First-principles data

[r²SCAN] Co3Ni2Si5 [P4/mmm], (110) surface, 3.9 Å film: electron work function = 5.07 eV
[PBEsol] Ti2ZnAl3, (100)-oriented film, about 8 Å thick (on the ordered crystal's own axes), with In for the outermost Al: electron work function = 4.40 eV
[HSE06] Ca2Ir2In, (100)-oriented film, about 10 Å thick (on the ordered crystal's own axes), with Y for the outermost Ca: electron work function = 3.35 eV
[r²SCAN] Pt5Zn4Ga [P4/mmm, no. 123], (1 0 1) slab, 11.2 Å film: electron work function = 4.76 eV
[PBEsol] Be2Re, (10-10)-oriented film, about 11 Å thick, with Zn for the outermost Be: electron work function = 4.63 eV
[LDA] TiRu3Al2 [P4/mmm, no. 123], (1 1 0) slab, 8.5 Å film: electron work function = 4.68 eV
[LDA] MgZrAg [P4/nmm, no. 129], (1 0 1) slab, 12.6 Å film: electron work function = 3.64 eV
[optB86b-vdW] AuSb [Pnma, no. 62], (1 0 0) slab, 12.3 Å film: electron work function = 4.51 eV
[HSEsol] HfTaSe2Te2 [P2/m, no. 10], two-dimensional structure, 3 layers (remark: doubtful): electron work function = 4.71 eV
[PBEsol] Ba2Pt6SiAs [R-3m], (11-20) surface, 6.7 Å film: electron work function = 4.42 eV
[PBEsol] BaAgGaGe2 [I-4m2, no. 119], (1 0 0) slab, 6.9 Å film: electron work function = 3.72 eV
[r²SCAN] NiCu3 [R-3m, no. 166], (11-20) slab, 6.2 Å film: electron work function = 4.43 eV
[HSE06] CoPt4Ni [P4/mmm, no. 123], (1 1 0) slab, 5.7 Å film (remark: doubtful): electron work function = 5.16 eV
[r²SCAN] TaAuAg, (110)-oriented film, about 8 Å thick, with Cd for the outermost Ag: electron work function = 4.50 eV
[PBEsol] Sr2N2F [C2/c], (010) surface, 6.3 Å film: electron work function = 2.17 eV
[r²SCAN] Pd8Cu, (110) film, about 12 Å thick ({100} on the underlying cubic axes), with Pt for the outermost Pd: electron work function = 5.75 eV
[optB88-vdW] Y4Ru2Ag [R-3m, no. 166], (0001) slab, 7.7 Å film: electron work function = 2.79 eV
[PBEsol] NiAgAl3 [R3m, no. 160], (11-20) slab, 5.7 Å film: electron work function = 4.31 eV
[HSE06] Y5GaAl4 [P4/mmm, no. 123], (1 1 0) slab, 5.0 Å film: electron work function = 3.11 eV
[HSE06] LiRuO3 [Pnma, no. 62], (0 0 1) slab, 5.0 Å film: electron work function = 5.62 eV
[LDA] Zr2N [P-3m1, no. 164], (10-10) slab, 8.5 Å film: electron work function = 2.53 eV
[HSE12s] Sc6SbSe5 [C2/m], (010) surface, 17.4 Å film: electron work function = 3.03 eV
[PBEsol] HfTiNbPd [P4mm, no. 99], (1 1 0) slab, 11.5 Å film: electron work function = 4.19 eV
[mBEEF] GaAlGe [F-43m], (110) surface, 6.6 Å film (remark: doubtful): electron work function = 4.43 eV